1. OH-terminated amorphous SiO2 (4.1 OH nm⁻²), (diethylamino)trimethylsilane adsorbed, A = 1.45 nm² per cell: HSE06-D3(BJ)//r2SCAN+rVV10 (remark: not checked against measurements; one patch of a glass that a learned potential made; the slab has a lower form) energy of molecular adsorption, with negative values meaning bound -1.11 eV
2. pristine W(110), MoO2Cl2 adsorbed on a full inhibitor layer of bis(dimethylamino)dimethylsilane (bound by SiMe2(NMe2)2 → SiC4H12N* + C2H6N*; 1.3 per nm²), less one molecule per cell,, A = 1.48 nm² per cell: r2SCAN+rVV10 (remark: not checked against measurements) energy of molecular adsorption, with negative values meaning bound -4.54 eV
3. a-Si3N4 slab terminated by NH2 (4.3 nm⁻²) and NH (4.3 nm⁻²), tricarbonyl(1,3-cyclohexadiene)ruthenium adsorbed on a full inhibitor layer of acetic acid (bound by AcOH + NH2* → C2H3O2* + NH3; 4.3 per nm²), less one molecule per cell,, A = 1.16 nm² per cell: optB88-vdW//r2SCAN+rVV10 (remark: not checked against measurements; one patch of a glass that a learned potential made; the slab has a lower form) energy of molecular adsorption, with negative values meaning bound -0.97 eV